{"formula": "Ti6CN2", "sg": "P-31m", "xc": "HSE", "remark": "doubtful", "formation energy from the elements [eV atom⁻¹]": -1.19}